La4PtNiPd2 (Pmm2) | DFT (PBEsol) | near-Fermi-level density of states (DOS, window half-width ≈ 0.4 eV): 0.761 states/eV per atom | polycrystalline shear modulus in the Voigt-Reuss-Hill approximation: 21.00 GPa | VRH-averaged elastic modulus E: 57.72 GPa | maximum phonon frequency at Γ (simulation cell): 129.9 cm⁻¹ | mixing energy relative to La<sub>4</sub>PtPd<sub>3</sub> and La<sub>4</sub>PtNi<sub>3</sub> in the Pmm2 structure: 6.635 meV per atom | ν<sub>VRH</sub>: 0.375
YSc<sub>2</sub>Pd<sub>4</sub>Zn (R-3m, #166), Lu<sub>Y</sub> defect, 1 in 4 | r2SCAN+SOC | near-Fermi-level density of states (DOS, window half-width ≈ 0.4 eV): 0.586 states/eV per atom
FePdNi<sub>2</sub>N (P4/mmm, #123) | DFT (PBEsol) | near-Fermi-level density of states (DOS, window half-width ≈ 0.4 eV): 0.985 states/eV per atom | spin polarisation near the Fermi level: -41.63 % | largest atomic spin magnetic moment: 2.554 Bohr magnetons
Pt<sub>2</sub>Au<sub>19</sub>Cu<sub>14</sub> (P1, #1), close pair | DFT (PBEsol) | near-Fermi-level density of states (DOS, window half-width ≈ 0.4 eV): 0.316 states/eV per atom | pair interaction energy (negative = attractive): -0.003 eV
TiPt2Ga (Pmmn), neutral Ga vacancy, 32-atom cell | DFT (PBEsol) | near-Fermi-level density of states (DOS, window half-width ≈ 0.4 eV): 0.534 states/eV per atom
Mg<sub>2</sub>GaGe (P2<sub>1</sub>/m, #11) | SG4 | near-Fermi-level density of states (DOS, window half-width ≈ 0.4 eV): 0.268 states/eV per atom
ordered Ta<sub>0.8</sub>Nb<sub>0.2</sub> (I4/m, #87) | optB88-vdW | near-Fermi-level density of states (DOS, window half-width ≈ 0.4 eV): 1.364 states/eV per atom
Ni<sub>2</sub>AgAl<sub>3</sub> (P4/mmm, #123) | r2SCAN meta-GGA | near-Fermi-level density of states (DOS, window half-width ≈ 0.4 eV): 0.317 states/eV per atom | polycrystalline shear modulus in the Voigt-Reuss-Hill approximation: 60.97 GPa | VRH-averaged elastic modulus E: 160.0 GPa | elastic tensor component C<sub>11</sub>: 219.3 GPa | elastic tensor component C<sub>12</sub>: 106.0 GPa | elastic tensor component C<sub>13</sub>: 123.0 GPa
K3ZrNb2O9 (P-3m1), neutral N interstitial, 30-atom cell | DFT (PBEsol) (remark: doubtful: the average over energy may be far from the value at the Fermi level itself, and can even change the other way) | near-Fermi-level density of states (DOS, window half-width ≈ 0.4 eV): 0.107 states/eV per atom
Hf4SnAsN2 (P-6m2), neutral Hf-on-Sn antisite, 32-atom cell | HLE17 (remark: doubtful) | near-Fermi-level density of states (DOS, window half-width ≈ 0.4 eV): 0.427 states/eV per atom
Zr<sub>2</sub>Ti<sub>2</sub>PdAu (I-4m2, #119) | r2SCAN+SOC | near-Fermi-level density of states (DOS, window half-width ≈ 0.4 eV): 0.695 states/eV per atom | mixing energy relative to Zr<sub>4</sub>PdAu and Ti<sub>4</sub>PdAu in the P4/mmm structure: 39.86 meV per atom
Rh3NiB2 (C2/m), neutral Ni vacancy, 36-atom cell | BLYP | near-Fermi-level density of states (DOS, window half-width ≈ 0.4 eV): 0.642 states/eV per atom
Co<sub>2</sub>HfSi<sub>2</sub> (I4/mmm, #139) | vdW-DF2 | near-Fermi-level density of states (DOS, window half-width ≈ 0.4 eV): 0.624 states/eV per atom
Hf<sub>2</sub>Ti<sub>2</sub>SSe<sub>7</sub> (P3m1, #156), neutral Ti<sub>Hf</sub> defect (next to 3 S and 3 Se), 36-atom cell | r2SCAN+rVV10 | near-Fermi-level density of states (DOS, window half-width ≈ 0.4 eV): 0.221 states/eV per atom
Zr<sub>2</sub>BTe (P6<sub>3</sub>/mmc, #194), Br<sub>Te</sub> defect, 25% Br | HSE03 | near-Fermi-level density of states (DOS, window half-width ≈ 0.4 eV): 0.350 states/eV per atom
CaMnAsH (P4/nmm, #129) | r2SCAN meta-GGA | near-Fermi-level density of states (DOS, window half-width ≈ 0.4 eV): 0.370 states/eV per atom | spin polarisation near the Fermi level: -18.78 % | largest atomic spin magnetic moment: 4.140 Bohr magnetons
Ba<sub>3</sub>CaRh<sub>2</sub>O<sub>9</sub> (P-3m1, #164) | WC | near-Fermi-level density of states (DOS, window half-width ≈ 0.4 eV): 0.701 states/eV per atom | largest atomic spin magnetic moment: 0.001 Bohr magnetons
L12 TiPd<sub>3</sub>, Mn<sub>Ti</sub> defect, 1 in 8 | HSE12s | near-Fermi-level density of states (DOS, window half-width ≈ 0.4 eV): 0.146 states/eV per atom | spin polarisation near the Fermi level: -0.37 % | total magnetic moment per cell: 4.748 Bohr magnetons | largest atomic spin magnetic moment: 4.645 Bohr magnetons
MgNbPd<sub>6</sub> (P4/mmm, #123), Ti<sub>Nb</sub> defect, 1 in 4 | DFT (PBEsol) | near-Fermi-level density of states (DOS, window half-width ≈ 0.4 eV): 0.607 states/eV per atom
NiAs-type TiS | r2SCAN+SOC | near-Fermi-level density of states (DOS, window half-width ≈ 0.4 eV): 0.608 states/eV per atom
Ba2Pd3AgSb4 (P-4m2), neutral Pd vacancy (4-fold site), 30-atom cell | optB88-vdW | near-Fermi-level density of states (DOS, window half-width ≈ 0.4 eV): 0.458 states/eV per atom
Cu<sub>4</sub>GaP<sub>10</sub> (R3m, #160), neutral Cu<sub>i</sub> defect, 30-atom cell | v2-sregTM | near-Fermi-level density of states (DOS, window half-width ≈ 0.4 eV): 0.241 states/eV per atom
rhombohedral LaCuO<sub>3</sub>, neutral La<sub>Cu</sub> defect, 40-atom cell | HLE17 | near-Fermi-level density of states (DOS, window half-width ≈ 0.4 eV): 0.241 states/eV per atom
CoNi<sub>2</sub>CuAl<sub>4</sub> (R-3m, #166), Pd<sub>Ni</sub> defect, 1 in 8 | r2SCAN meta-GGA | near-Fermi-level density of states (DOS, window half-width ≈ 0.4 eV): 0.360 states/eV per atom
Ti<sub>4</sub>As<sub>3</sub> (I-43d, #220) | HSE06 hybrid DFT | near-Fermi-level density of states (DOS, window half-width ≈ 0.4 eV): 0.594 states/eV per atom
ordered Fe<sub>3</sub>Ga<sub>0.5</sub>Al<sub>0.5</sub> (P4/mmm, #123), Ni<sub>Fe</sub> defect (next to 4 Al and 8 Fe), 8.33% Ni | rVV10 | near-Fermi-level density of states (DOS, window half-width ≈ 0.4 eV): 0.747 states/eV per atom | spin polarisation near the Fermi level: -29.53 % | total magnetic moment per cell: 25.4 Bohr magnetons | largest atomic spin magnetic moment: 2.348 Bohr magnetons
W<sub>2</sub>Mo<sub>2</sub>GeSi<sub>7</sub> (P4mm, #99), neutral v<sub>W</sub> defect (next to 4 Ge and 6 Si), 48-atom cell | HSE06 hybrid DFT | near-Fermi-level density of states (DOS, window half-width ≈ 0.4 eV): 0.112 states/eV per atom
ordered RuGe<sub>0.125</sub>Si<sub>0.875</sub> (P4/mmm, #123), neutral v<sub>Ru</sub> defect (next to 8 Si), 32-atom cell | DFT (PBEsol) | near-Fermi-level density of states (DOS, window half-width ≈ 0.4 eV): 0.259 states/eV per atom
PdAuSn4 (P4/mmm) | OFR2 | near-Fermi-level density of states (DOS, window half-width ≈ 0.4 eV): 0.418 states/eV per atom
Ca5Ir3O12 (P-62m), Bi substituting for Ir, 1 in 6 | HSEsol | near-Fermi-level density of states (DOS, window half-width ≈ 0.4 eV): 0.250 states/eV per atom
ScZrSnC (P-6m2, #187) | HSE06 hybrid DFT | near-Fermi-level density of states (DOS, window half-width ≈ 0.4 eV): 0.295 states/eV per atom
HfN (P63/mmc), neutral Hf vacancy, 36-atom cell | r2SCAN meta-GGA | near-Fermi-level density of states (DOS, window half-width ≈ 0.4 eV): 0.230 states/eV per atom